Simulation summary

## α-Al2O3(0001) (hydroxylated, 15.3 μ-OH/nm²), ordered monolayer of the aminosilane C16H21NSi (O-H* + R-SiMe2(NMe2) → O-SiMe2R* + HNMe2, R = biphenyl-4-yl), 3.41 × 10¹⁴ molecules/cm², 2 per cell
BEEF-vdW on rev-vdW-DF2 geometries results
remark: this kind of calculation missed its lab check; such changes were mostly too negative; includes a rearrangement of the surface
change in work function after coating, taken as the vacuum-level step with band bending neglected: 0.75 eV

## NiSi2 (space group Fm-3m), fluorine in an interstitial position, at the energy minimum of the migration path
RPBE results
remark: not checked against measurements
V_rel: 6.0 Å³

## pristine tungsten (110) substrate, Ge atom (in GeH; bonded to H, and to 4 W of the surface) of reacted GeH4 (split into GeH (on W) and 3 × H (on W)), surface coverage 0.88 nm⁻²
r2SCAN+rVV10 results
remark: other products may be lower
bond length d(Ge-H): 1.53 Å
d_min(Ge_ads–W_surf): 2.51 Å
longest Ge–W bond length to the surface: 2.95 Å
z − z(top heavy atom of the adsorbate-free surface): 1.9 Å

## gas-phase reaction YCp2(iPr) → YCp2 + iPr
r2SCAN-D4//PBE0-D3(BJ) results
remark: not checked against measurements
DH_298 (bond dissociation enthalpy): 234.6 kJ/mol

## pristine aluminum (111) substrate, surface Al atom (bonded to 7 Al, and to Cl and Mo of the adsorbate; 0.3 Å above the adsorbate-free surface's top heavy atom) beside the adsorbed product of the step MoCl5 → MoCl4* + Cl*, surface coverage 0.91 nm⁻²
r2SCAN on r2SCAN+rVV10 geometries results
remark: the product may have lower forms
Q_Bader of Al (ground state): 0.75 e
final-state Bader charge of Al, including the core-hole charge: -0.46 e

## isolated system of one neutral molybdenum atom and one neutral lanthanum atom, energetically lowest electronic state obtained
scalar-relativistic r2SCAN results
splitting between the two lowest-energy electron configurations found (R = 1.2 Å): 0.82 eV
splitting between the two lowest-energy electron configurations found (R = 1.3 Å): 0.16 eV
splitting between the two lowest-energy electron configurations found (R = 1.4 Å): 0.76 eV
splitting between the two lowest-energy electron configurations found (R = 1.8 Å): 0.44 eV
splitting between the two lowest-energy electron configurations found (R = 2 Å): 0.30 eV
splitting between the two lowest-energy electron configurations found (R = 2.2 Å): 0.76 eV

## Ir(111) whose terrace holds 1.0 F atoms per nm², etch step *IrF4 + *F → IrF5(g) (the Ir is an adatom, and takes F from the terrace), surface unit cell of 1.02 nm²
rev-vdW-DF2//r2SCAN+rVV10 results
remark: not checked against measurements; other bonds change too
energy of reaction to the adsorbed products, desorption energy not included: 0.34 eV

## V_O in a-In-Zn-O (In:Zn = 1:2), simulation cell of 156 atoms, sample ID 7
r2SCAN results
remark: a learned potential made the glass; not checked against measurements; the RPA puts such levels lower in energy; corrected for the glass's own relaxation
EC − ε(+2/0) with each charge state at its lowest-energy site: -0.88 eV

## wurtzite AlN (space group P63mc), aluminum-site rhenium, 300 K, defect conc. 1E20/cm3, q = +2, 2 unpaired e⁻, relaxation-time approx., excl. free-carrier scattering
r2SCAN + T-matrix and Boltzmann transport results
remark: this method missed its lab check on dopants that give free carriers; the defect's scattering is probably a little low; leaves out scattering by the defect's spin or reorientation
cut-off frequency below which phonon modes account for 50% of the lattice heat conduction: 6.8 THz
Λph at 50% cumulative κph: 46 nm

## reaction Ti(N(CH3)2)2Cl2(g) + Si2Cl6(g) + 3 H2(g) → TiSi2(s) + 2 CH3NCH2(g) + 8 HCl(g)
optB88-vdW//rev-vdW-DF2 results
remark: this method missed its lab check, putting depositions too far uphill
ZPE-uncorrected reaction energy (electronic energies only): 9.58 eV
free energy of reaction, ΔGr, at 200 °C and a partial pressure of 1 bar for each gas: 5.80 eV
free energy of reaction, ΔGr, at 300 °C and a partial pressure of 1 bar for each gas: 5.09 eV
free energy of reaction, ΔGr, at 400 °C and a partial pressure of 1 bar for each gas: 4.39 eV

## Si0.5Ge0.5(100)-(2×1), with one H on each dimer atom versus amorphous SiO2 with 4.1 OH per nm², initial uptake of HfCl4 after the inhibitor (dimethylamino)trimethylsilane (100 Pa; a full layer wherever it stays), precursor partial pressure 10 Pa
transition-state theory on optB88-vdW//r2SCAN+rVV10 (no better than guessing on published processes) results
remark: r2SCAN+rVV10 missed its lab check on sticking probabilities; first steps on ideal surfaces, not a film's selectivity; one patch of a glass that a learned potential made; the limits are for a further step that takes 1 s or no time; the slab has a lower form; this approach missed its lab check on selectivity; uptake on SiO2 may be too high
lower limit of log10 of the uptake-rate selectivity for H-terminated SiGe over SiO2 at 150 °C: -1.3
lower limit of log10 of the uptake-rate selectivity for H-terminated SiGe over SiO2 at 250 °C: -0.7
log10 relative uptake rate on H-terminated SiGe vs. SiO2 at 150 °C (upper limit): 1.7
log10 relative uptake rate on H-terminated SiGe vs. SiO2 at 250 °C (upper limit): 1.6

## N_2O≡Si dangling bond near the Si(001)/Si4O5N2 interface, 1.9 Å into the amorphous Si4O5N2 from interface 1, total charge 0, reaction: Si-H + H2O → Si-OH + H2
r2SCAN + transition-state theory with a kT/h prefactor results
remark: one path at one site in one model; not checked against measurements
log10(kf/s⁻¹) with zero-point energy correction at 125 °C: -8.4
log10(kf/s⁻¹) with zero-point energy correction at 400 °C: 0.5
log10(k_rev/s⁻¹) with zero-point energy correction at 125 °C: -19.0
log10(k_rev/s⁻¹) with zero-point energy correction at 400 °C: -5.8

## N_O in the W(110)/a-HfO2/W(110) stack with 6.2 excess O per nm², 1.3 Å from the outermost atomic plane of the electrode at interface 1, coordinated by 1 Hf and 2 W, 8.8×10¹³ cm⁻²
r2SCAN results
remark: one site in one model; only its sign was checked against measurements
shift of the metal/oxide barrier for electrons (positive toward higher effective work function): 0.01 eV

## isolated system of one neutral barium atom and one neutral platinum atom, lowest-energy electronic solution found, vs. two non-interacting atoms
scalar-relativistic CCSD(T) results
remark: not checked against measurements
interaction energy at a separation of 0.45 Å: 6357.8 eV
interaction energy at a separation of 0.5 Å: 4601.0 eV
interaction energy at a separation of 0.6 Å: 2561.0 eV
interaction energy at a separation of 0.7 Å: 1477.4 eV
interaction energy at a separation of 0.9 Å: 552.6 eV
interaction energy at a separation of 1 Å: 344.1 eV

## polar Pca2₁ phase of Hf0.5Zr0.5O2 with 6.25 cat.% Ga and 6.25 cat.% Ta, fully relaxed, one Hf14Zr14Ga2Ta2O64 special quasirandom structure (SQS), single-domain, x_1 along the long axis and x_3 along P, with P referenced to fluorite
LDA results
remark: not checked against measurements
stiffness tensor element c44: 83 GPa
stiffness tensor element c55: 88 GPa
stiffness tensor element c66: 123 GPa

## a-In-Zn-O (cation ratio In:Zn = 1:5), O atom (bonded to 4 Zn at 1.96 to 2.06 Å), non-defective cell, melt-quench realization 2
HSE06 on r2SCAN geometries results
remark: such values missed their lab check; a learned potential made the glass
¹⁷O quadrupole coupling C_Q (eQV_zz/h): 3.03 MHz